LDA run on Cd3SSe2 [Immm, orthorhombic], (001) surface, 11.8 Å film (remark: doubtful: it includes the strain energy of another functional's geometry) finished: E_surf = 0.6 J/m^2